Calculated properties

* CoNiSi2 [P21, No. 4]: SevenNet-0 (machine-learned potential) formation energy -0.56 eV/atom
* CsO12Os4Rb [I-4m2, No. 119]: GGA-PBEsol formation energy -1.30 eV/atom
* AlC2W3 [P63/mmc, No. 194]: r²SCAN+rVV10 (remark: doubtful: it includes the strain energy of another functional's geometry) formation energy 0.15 eV/atom
* MnO6Ti2Zn [R3, No. 146]: GGA-PBE formation energy -2.36 eV/atom
* SrHf3O6 [P4/mmm]: GGA-PBEsol (remark: doubtful) formation energy -2.69 eV/atom
* NbWC2 [Pmm2]: LAK formation energy -0.12 eV/atom
* TiCrAlC [P3m1], P3m1 order with 33% unlike pairs: MACE-MPA-0 (machine-learned potential) formation energy -0.47 eV/atom
* PtS2Se2Ti [P2/m, No. 10]: PBE+D3(BJ) formation energy -0.75 eV/atom
* LaSr [Cmmm, No. 65]: GGA-PBEsol formation energy 0.19 eV/atom
* GeO8Zr3 [Pmm2, No. 25]: MACE-MPA-0 (machine-learned potential) formation energy -2.98 eV/atom
* O9Sn2Sr3V [C2/c, No. 15]: PBE+U formation energy -2.71 eV/atom
* BaSrTiSnO6 [Pmm2]: RPBE (remark: doubtful: it includes the strain energy of another functional's geometry) formation energy -2.39 eV/atom
* Al6NbW [P4/mmm, No. 123]: LDA formation energy -0.28 eV/atom
* Ga5PAs2Sb2 [Cm]: GGA-PBE formation energy -0.25 eV/atom
* As2Cd4Se [P-6m2, No. 187]: PET-OMAD-S (machine-learned potential) formation energy -0.10 eV/atom
* ordered HfSe1.5Te0.5 [P-3m1, No. 164]: GGA-PBE (remark: doubtful: it includes the strain energy of another functional's geometry) formation energy -1.25 eV/atom
* CrO6Te [Amm2, No. 38]: TPSS (remark: doubtful: it includes the strain energy of another functional's geometry) formation energy -1.00 eV/atom
* Hf3O8V [Cmmm, No. 65]: GGA-PBEsol formation energy -3.21 eV/atom
* anatase O2Ti: r²SCAN formation energy -3.37 eV/atom [experiment: formation enthalpy = -938.7 kJ/mol (anatase, 298 K)]
* MoSeTe [C2/m, No. 12]: rev-vdW-DF2 formation energy -0.46 eV/atom
* CoFeMnSn [F-43m, No. 216]: PET-OMat-S (machine-learned potential) formation energy -0.02 eV/atom
* In2N5Sc2Y [P1, No. 1]: SevenNet-l3i5 (machine-learned potential) formation energy -0.99 eV/atom
* ordered Ge0.2Si0.8 [R3m, No. 160]: PET-OMat-S (machine-learned potential) formation energy 0.01 eV/atom
* CaCdZn4O6 [Cm]: GGA-PBE formation energy -1.55 eV/atom